DFT results

Cr₆GaGe [#200] was studied in DFT (r2SCAN), where its volume equals 13 Å³ per atom.
Zr₃TeI₇ [#156] was studied in r²SCAN+rVV10, where its volume equals 36 Å³ per atom.
KCaI₂Br [#11] was studied in r²SCAN+rVV10, where its volume equals 39 Å³ per atom.
Hf₃Rh [#123] was studied in DFT (r2SCAN), where its volume equals 20 Å³ per atom.
ordered Cs₀.₂₅Rb₀.₂₅K₀.₅H [#139] was studied in r²SCAN+rVV10, where its volume equals 26 Å³ per atom.
Within r²SCAN+rVV10, C₃₆H₂₀F₈N₄O₈ [#2] is found to have a volume of 10 Å³ per atom.
Zr₃PdC [#63] was studied in DFT (r2SCAN), where its volume equals 18 Å³ per atom.
Within DFT (r2SCAN), Ag3GaBr2F6 [C2/m] is found to have a volume of 16 Å³ per atom.